Computed values

1. adsorbed SiHCl3 → adsorbed SiCl3 + adsorbed H on Ni/Si-terminated NiSi(111) bearing 0.6 iPr-dad ligands per nm², 1.54 nm² cell, iPr-dad: 1,4-diisopropyl-1,4-diazabutadiene: r2SCAN+rVV10//rev-vdW-DF2 (remark: the same calculation in rev-vdW-DF2 missed its lab check on clean surfaces' barriers) activation energy from the adsorbed reactant 0.26 eV, transition-state energy relative to the gas-phase reactant -0.26 eV
2. reaction Cu(hfac)(cod)* → Cu(cyclo[CCH2CH2CHCHCH2CH2CH])(hfac)* + H* on Al-terminated θ-CuAl2(001) precovered with 13.7 H per nm², 1.83 nm² cell, cod: 1,5-cyclooctadiene, hfac: hexafluoroacetylacetonate: rev-vdW-DF2 (remark: this method missed its lab check on clean surfaces' barriers; the surface itself rearranges; the layer rearranges into a higher form than its reference, and a lower one may exist; an adsorbed state may be short-lived; it may split as it lands; the barrier may be too high, as the path starts above the reactants' lowest state; may include a further rebuilding of the surface; a lower path, on which other bonds change too, may exist) activation energy from the adsorbed reactant 2.70 eV
3. Si2H6* dissociation to 2 SiH3* on Ru(10-15) pre-covered with 8.9 O atoms/nm², 1.35 nm² cell: r2SCAN+rVV10//rev-vdW-DF2 (remark: the same calculation in rev-vdW-DF2 missed its lab check on clean surfaces' barriers; it may split as it lands; the layer rearranges into a higher form than its reference, and a lower one may exist; the search may have missed a lower arrangement of the layer) activation energy from the adsorbed reactant 0.51 eV
4. reaction Rh(acac)(cod)* → Rh(acac)* + cod* on Rh(211) precovered with 4.5 Si per nm², 1.78 nm² cell, acac: acetylacetonate, cod: 1,5-cyclooctadiene: optB88-vdW//rev-vdW-DF2 (remark: the same calculation in rev-vdW-DF2 missed its lab check on clean surfaces' barriers; DFT didn't follow the whole path) activation energy from the adsorbed reactant 1.01 eV, transition-state energy relative to the gas-phase reactant -2.18 eV
5. the reaction HI* → H* + I* on Al/Rh-terminated RhAl(110) precovered with 4.9 I per nm², 1.01 nm² cell: r2SCAN+rVV10//rev-vdW-DF2 (remark: the same calculation in rev-vdW-DF2 missed its lab check on clean surfaces' barriers; an adsorbed state may be short-lived; a lower path, on which other bonds change too, may exist) activation energy from the adsorbed reactant 0.40 eV
6. reaction Ir(C2H4)(Cp)* → Ir(C2H4)* + (Cp)* on Ir(111): optB88-vdW//rev-vdW-DF2 (remark: the same calculation in rev-vdW-DF2 missed its lab check; an adsorbate's ring lies on the surface, and has nearly left its metal) activation energy from the adsorbed reactant 0.35 eV
7. loss of one H atom from adsorbed AlH(CH3)Cl to the surface, forming Al(CH3)Cl* and H*, on Al-terminated NiAl(100): rev-vdW-DF2 (remark: this method missed its lab check) activation energy from the adsorbed reactant 0.36 eV, transition-state energy relative to the gas-phase reactant -2.17 eV
8. the reaction Ni(CH2CHCH2)2* → Ni(CH2CHCH2)(CH2CCH2)* + H* on Ni-terminated δ-Ni2Si(100) (axes b < a < c) precovered with 7.6 H per nm², 1.05 nm² cell: rev-vdW-DF2 (remark: this method missed its lab check on clean surfaces' barriers; the layer rearranges into a higher form than its reference, and a lower one may exist; the barrier may be too low, as DFT didn't follow the whole path) activation energy from the adsorbed reactant 1.00 eV, transition-state energy relative to the gas-phase reactant -1.38 eV
9. surface reaction SiH3N(CH3)2(a) → N(CH3)2(a) + SiH3(a) on Si-terminated Mo3Si(110) with Cl preadsorbed at 8.9 atoms nm⁻², 1.35 nm² cell: rev-vdW-DF2 (remark: this method missed its lab check on clean surfaces' barriers; the surface itself rearranges; the layer rearranges into a higher form than its reference, and a lower one may exist) activation energy from the adsorbed reactant 2.97 eV, transition-state energy relative to the gas-phase reactant 2.53 eV
10. dissociation of adsorbed MoOCl3 into adsorbed MoCl3 and O on C2H5-precovered Mo(110) (3.6 C2H5 per nm²), 1.12 nm² cell: r2SCAN+rVV10//rev-vdW-DF2 (remark: the same calculation in rev-vdW-DF2 missed its lab check on clean surfaces' barriers; it may split as it lands; the layer rearranges into a higher form than its reference, and a lower one may exist; only an estimate, as no saddle converged) activation energy from the adsorbed reactant 0.39 eV
11. dissociation of adsorbed Si3H8 into SiH3SiHSiH3* and H* on the Co/Si-terminated (100) surface of CoSi at a Cp precoverage of 1.9 nm⁻², 1.56 nm² cell: RPBE//rev-vdW-DF2 (remark: an adsorbate has partly split; an adsorbed state may be short-lived; it may split as it lands) activation energy from the adsorbed reactant 0.22 eV
12. loss of one Cl atom from adsorbed SiClI to the surface, forming SiI* and Cl*, on Si-terminated Mo5Si3(110): rev-vdW-DF2 (remark: this method missed its lab check) activation energy from the adsorbed reactant 0.75 eV
13. cleavage of WBr5* into WBr4* + Br* on a tetragonal WSi2(112) slab terminated by Si and pre-covered by 3.2 N(CH3)2 per nm², 1.24 nm² cell: optB88-vdW//rev-vdW-DF2 (remark: the same calculation in rev-vdW-DF2 missed its lab check on clean surfaces' barriers; the barrier may be too high, as the path starts above the reactants' lowest state; the surface itself rearranges; the layer rearranges into a higher form than its reference, and a lower one may exist) activation energy from the adsorbed reactant 0.50 eV, transition-state energy relative to the gas-phase reactant -1.22 eV, TS energy shift, covered minus clean surface, gas-referenced 2.07 eV
14. reaction Ni(tmeda)(CH3)Cl* → Ni(tmeda)Cl* + CH3* on Ni(111), tmeda: tetramethylethylenediamine: r2SCAN+rVV10//rev-vdW-DF2 (remark: the same calculation in rev-vdW-DF2 missed its lab check; the barrier may be far too high, as the path may not begin at the reactant's lowest pose; the saddle is mainly another motion than the bond's breaking; further bonds break past the saddle) activation energy from the adsorbed reactant 0.83 eV
15. decomposition of chemisorbed or physisorbed CHC to surface-bound C2 and H on Si/Ti-terminated Ti5Si3(0001): optB88-vdW//rev-vdW-DF2 (remark: the same calculation in rev-vdW-DF2 missed its lab check; the program warned about an electronic state) activation energy from the adsorbed reactant 1.35 eV
16. the reaction AlH(CH3)F* → AlH(CH3)* + F* on Al/Ru-terminated RuAl(110): RPBE//rev-vdW-DF2 (remark: the top lies below the separated reactants or products) activation energy from the adsorbed reactant 0.45 eV, transition-state energy relative to the gas-phase reactant -1.63 eV